{"compound": "short-circuited Pd(001)/PbZr₀.₅Ti₀.₅O₃(001)/Pd(001) capacitor with a tetragonal P4mm film", "system": "17 cation planes thick, ending in (Zr,Ti)O2, ordered alloy, fcc Pd strained to fit the film, abrupt single-domain model, at the interface that the polarization points toward", "method": "r2SCAN+rVV10", "remark": "not checked against measurements", "areal density of O(film)–Pd(electrode) contacts [per nm²]": 12.6, "min. contact length (film O to electrode Pd) [Å]": 2.38, "avg. contact length, film O to electrode Pd [Å]": 2.38, "areal density of Zr(film)–Pd(electrode) contacts [per nm²]": 12.6, "min. contact length (film Zr to electrode Pd) [Å]": 2.84, "avg. contact length, film Zr to electrode Pd [Å]": 2.84}
{"compound": "shorted capacitor with a tetragonal PbTiO₃ (001) ferroelectric layer (P4mm) on SrRuO₃(001) with SrO termination and under Pd(001)", "system": "17 cation planes thick, ending in TiO2, cubic perovskite SrRuO3 and fcc Pd strained to fit the film, abrupt single-domain model, polarized away from the top interface, at the interface that the polarization points away from", "method": "r2SCAN+rVV10", "remark": "not checked against measurements", "areal density of O(film)–Pd(electrode) contacts [per nm²]": 13.3, "min. contact length (film O to electrode Pd) [Å]": 2.09, "avg. contact length, film O to electrode Pd [Å]": 2.09, "areal density of Ti(film)–Pd(electrode) contacts [per nm²]": 26.6, "min. contact length (film Ti to electrode Pd) [Å]": 3.04, "avg. contact length, film Ti to electrode Pd [Å]": 3.04}